DFT results

[PET-MAD, in a cluster expansion on structures that the potential relaxed and DFT didn't] Nb3Os [Fm-3m]: E_ord (MLIP-CE) = 83 meV atom⁻¹